First-principles data

When tetragonal (P42/nmc) ZrO2 with Gd on 12.5% of the cation sites, Ge on 6.25% of the cation sites and compensating vacancies on 3.12% of the O sites (stress-free, one quasi-random Zr26Gd4Ge2O62 cell) is calculated with DFT (PBEsol) (remark: not checked against measurements; 4f levels left out), the calculated band gap (counting any defect levels) is 3.82 eV.
When a Cl atom (bonded to B, and to Cu of the surface) of intact adsorbed BCl2 on pristine copper (111) substrate (θ = 1.14 nm⁻²) is calculated with RPBE ΔSCF on r²SCAN+rVV10 geometries (remark: its lab check passed, but had no case like this), the Cl 2p3/2 BE (vs. EF, one-point calibration to experiment) is 199.10 eV.
We ran r²SCAN + spin-orbit coupling + Boltzmann transport with a constant relaxation time on LiPdH in P4/mmm (geometry optimized at the r²SCAN level) (remark: the same calculation in r2SCAN missed its lab check on Hall coefficients for a constant mean free path; a component's sign depends on the scattering that is assumed) and found that its weak-field ordinary Hall coefficient at 295 K with the magnetic field along the a axis is -1.60 ×10⁻¹⁰ m³/C, its ordinary Hall coefficient R0 in the low-field limit (T = 295 K, H ∥ c, negative for electrons) is 3.05 ×10⁻¹⁰ m³/C and its direction-averaged ordinary low-field Hall coefficient RH at 295 K (negative for electrons) is -0.049 ×10⁻¹⁰ m³/C.
When a complex of F at the O position and C at the Si position in α-quartz silica in P3221 (charge 0, spin 1/2, about C1 symmetry, nucleus: O with 2 Si at 1.61 Å, 3.76 Å from the atom with the most spin) is calculated with PBEsol on HSE06 geometries, the Fermi contact hyperfine coupling a_iso of ¹⁷O is -8.09 MHz, the b(¹⁷O) in A∥ = a + 2b is -0.55 MHz, the electric quadrupole interaction constant eQV_zz/h of O-17 is -5.29 MHz and the local spin population from Voronoi analysis is 0.005 electrons.
We ran B2GP-PLYP-D3(BJ)//ωB97X-D3(BJ) on the gas-phase ion-pair formation e⁻ + AlCl3(thf) → AlCl3⁻ + THF⁺ + e⁻ (thf: tetrahydrofuran) (remark: not checked against measurements) and found that its thermochemical threshold at 0 K is 9.65 eV.
When Ge on Si's site next to interstitial H in β-Si3N4 in P63/m (charge +1, atom: Si with 4 N at 1.70 to 1.81 Å, 2.2 Å from the defect) is calculated with DFT (r2SCAN), the ground-state partial charge on silicon from Bader analysis is 3.10 e and the Bader charge difference Δq of Si (defective minus pristine crystal) is -0.01 e.
When interstitial F in wurtzite GaN in P63mc (charge +1, C1 symmetry, local vibrational mode: the 2nd highest of 2, in a phonon gap) is calculated with DFT (r2SCAN), the normalized kinetic energy distribution (KED) weight in the mode for a neighboring N atom 1.52 Å away from the defect's F is 0.39, the proportion of the vibrational mode's kinetic energy localised on the fluorine of the defect is 0.38, the mode KE fraction on one Ga (1.92 Å from defect F) is 0.13 and the angle of the mode eigenvector to the crystallographic c axis at the defect's fluorine atom is 25 °.
We ran PBEsol ΔSCF on r²SCAN+rVV10 geometries on a C atom (in CH3; bonded to 3 H, and to Al and 2 Ru of the surface; one of 2 alike) of reacted InMe3 (split into CH3In (on Al and Ru) and 2 × CH3 (on Al and Ru)) on clean RuAl(110) surface (θ = 1.00 nm⁻²) (remark: its lab check passed, but had no case like this; other products may be lower) and found that its C 1s BE (vs. EF, one-point calibration to experiment) is 284.33 eV.